Formula & Case & Functional & Remark & Result \\
\hline
single gas-phase pair of neutral Tc and Cd atoms & lowest electronic state found, head-on collision, by centre-of-mass energy & scalar-relativistic ωB97M-V & not checked against measurements & classical turning point at 1000 eV 0.698 Å; classical turning point at 3000 eV 0.4983 Å \\
MoOI2 adsorbed on the Mo (111) facet & - & RPBE//rev-vdW-DF2 & the same calculation in rev-vdW-DF2 missed its lab check; a bond is so stretched that an adsorbate may be little more than its pieces & energy of adsorption (negative = exothermic) -5.38 eV; energy of formation from Mo(s), HI(g), H2O(g) and H2(g) -4.95 eV \\
gaseous GeCpMe3 & name: (cyclopentadienyl)trimethylgermane & ωB97M-V//ωB97X-D3(BJ) & - & energy change of the cation on relaxation from the neutral geometry -0.41 eV \\
reaction AlH2(acac)* → AlH(acac)* + H* on Ni(111) & acac: acetylacetonate & r2SCAN+rVV10//rev-vdW-DF2 & the same calculation in rev-vdW-DF2 missed its lab check; a bond is so stretched that an adsorbate may be little more than its pieces; a pose with a barely broken bond is lower & Ea from the adsorbed reactant 0.00 eV \\
Br-covered Ru(0001) (1.0 Br atoms per nm² on the terrace) & etch step *RuBr + *Br → RuBr2(g) (the Ru is an adatom, and takes Br from the terrace), 1.01 nm² cell & r2SCAN+rVV10 & not checked against measurements; a higher saddle may lie on the way & energy barrier 0.21 eV; Ea,rev (from the adsorbed products) 0.23 eV \\
Ni(CO)4 adsorbed on α-cristobalite SiO2(101) with 4.9 single silanols per nm² & coverage 0.61 per nm², intact & r2SCAN+rVV10 & this method missed its lab check & adsorption energy, defined as E(adsorbate/surface) − E(surface) − E(free adsorbate) -0.50 eV \\
gas-phase reaction SiMe3(NHSiMe3) + NH3 → SiMe2(NH2)(NHSiMe3) + CH4 & - & transition-state theory on r2SCAN-D4//PBE0-D3(BJ) & not checked against measurements; the barrier from the reactants' complex may be much higher & decadic logarithm of the rate per molecule (s⁻¹) at T = 200 °C with 100 Pa of the co-reactant -19.4; decadic logarithm of the rate per molecule (s⁻¹) at T = 300 °C with 100 Pa of the co-reactant -15.7; decadic logarithm of the rate per molecule (s⁻¹) at T = 400 °C with 100 Pa of the co-reactant -13.0 \\
gas-phase reaction [AlMeCl2]2 → 2 AlMeCl2 & - & ωB97M(2)//PBE0-D3(BJ) & - & Δ_dissH(298 K) 125.4 kJ/mol \\
gas-phase dissociative electron attachment e⁻ + In(allyl)Me → In(allyl) + CH3⁻ & - & ωB97M-V//ωB97X-D3(BJ) & not checked against measurements; a structure keeps a stray imaginary mode & 0 K thermochemical threshold energy 0.81 eV \\
Ni substituting for Si at the coincidence interface of Pnma NiSi(010) with Ta-terminated WC-type TaN(0001) & most stable site, one antisite atom per 1.42 nm², matched at 5:19 surface cells, rotated by 7.4°, TaN strained by 3.5% and -3% & DFT (r2SCAN) & an idealized interface, with no sites tried inside the TaN & minimum Ni-Si distance from the antisite atom 2.43 Å; distance from the Ni antisite atom to the nearest other Ni atom 2.49 Å; minimum Ni-Ta distance from the antisite atom 2.51 Å; Bader charge of the Ni antisite -0.43 e; Ni-antisite magnetic moment (Hirshfeld) 0.00 μB; Voronoi atomic volume of the antisite Ni atom 12.8 Å3 \\
gas-phase reaction BMe3(NH2Me) → BMe3 + MeNH2 & - & a collision-limit estimate on r2SCAN-D4//PBE0-D3(BJ) & not checked against measurements & log10 of the upper limit to the high-pressure-limit rate constant (s⁻¹) at 200 °C 11.4; log10 of the upper limit to the high-pressure-limit rate constant (s⁻¹) at 300 °C 12.7 \\
LiF(100) & reaction Li* + F* + C2H6(g) → Li vacancy + Li(C2H5)(g) + HF(g) at a top Li atom (originally bonded to 5 F), 1.18 nm² cell & r2SCAN+rVV10 & this method missed its lab check on which materials etch & overall reaction energy per atom removed 7.02 eV \\